According to HSE06, H(i) in TlHCO2 (space group Pnna) has a (+1/-1) transition level above the valence band of 2.71 eV and a (+1/-1) transition level below the conduction band of 1.70 eV.
At the r2SCAN+rVV10 with HSE06 band edges level, Ba(Mg) in BaMg2Sb2 (space group P-3m1) (at the chemical potential limit most favorable to the defect) shows a defect formation energy with E_F halfway between the VBM and CBM of 1.62 eV.
According to r2SCAN with HSE06 band edges, interstitial H in half-Heusler ScAuSn (space group F-43m) (in the growth that favours it most) has a formation energy at the VBM for charge state +1 of 1.82 eV, a formation energy at the VBM for charge state 0 of 1.84 eV and a formation energy at the VBM for charge state -1 of 1.87 eV.
According to r2SCAN, a ZnMn4O8(0001) slab (space group R-3m) (terminated by 4 O over 4 Mn) has a vacuum work function of 6.61 eV.
At the r2SCAN level, a Ba3Y4O9(10-11) slab (space group R32) (terminated by O over O and Ba) shows a calculated band gap energy at the crystal face of 3.19 eV.
According to r2SCAN with HSE06 band edges, Mg(Al) in InAl2P3 (space group Cc) (under growth conditions most conducive to the defect, on the 4a site at (0.0, 0.25, 0.5)) has a defect formation energy with E_F halfway between the VBM and CBM of 0.56 eV.
At the r2SCAN+rVV10 level, InSe (space group P-6m2) shows an exfoliation energy of 15.1 meV/Å^2, an exfoliation energy of 53 meV per atom, a monolayer ionization potential of 6.27 eV and a single-layer electron affinity of 4.21 eV.
According to r2SCAN, an AlB2-type ScB2(0001) slab (terminated by Sc over 2 B) has a vacuum work function of 3.97 eV. As measured, ScB2 (P6/mmm) has a work function of 2.8 eV (Richardson value, stabilized emission, thermionic emission).
According to HSE06, a CuTe2I(001) slab (space group P21/c) (terminated by I over 2 Te, from the bulk band edges) has an electron affinity χ of 4.29 eV.
At the HSE06 level, Dy(i) in cubic Dy2O3 (remark: 4f levels left out) shows a (+3/+2) triple donor level above the valence band of 3.98 eV, a (+3/+2) triple donor level below the conduction band of 1.50 eV, a (+2/+1) double donor level above the valence band of 4.57 eV, a (+2/+1) double donor level below the conduction band of 0.91 eV, a (+1/0) donor level above the valence band of 4.74 eV and a (+1/0) donor level below the conduction band of 0.74 eV.
At the r2SCAN level, a random alloy of Sc0.25V0.75Ni2Sn (space group Fm-3m) shows a ΔE_f of -0.25 eV atom⁻¹.
According to r2SCAN+rVV10 with HSE06 band edges, Sb(Se) in Si2Se (space group Cmcm) (at the chemical potential limit most favorable to the defect) (remark: further charges may be stable) has a defect formation energy with E_F halfway between the VBM and CBM of 0.80 eV.
According to r2SCAN+rVV10 with HSE06 band edges, O(Bi) in Y3Au3Bi4 (space group I-43d) (at the chemical potential limit most favorable to the defect) (remark: further charges may be stable) has a defect formation energy with E_F halfway between the VBM and CBM of 3.73 eV.
According to r2SCAN, a Sc2Se3(131) slab (space group C2/m) (terminated by Sc2Se3 over Sc2Se3, from the bulk band edges) has a VBM depth below vacuum of 5.43 eV.
At the r2SCAN level, an excess electron self-trapped as a small polaron in K3ErSi3O8(OH)2 (space group Pnma) (remark: no self-trapped carrier was found) shows a self-trapping energy E_ST of 0.00 eV.
According to r2SCAN+rVV10 with HSE06 band edges, As(Se) in SiSe2 (space group I4/mcm) (at the chemical potential limit most favorable to the defect) has a formation energy at the VBM for charge state +1 of 1.20 eV, a formation energy at the VBM for charge state 0 of 1.12 eV and a formation energy at the VBM for charge state -1 of 2.69 eV.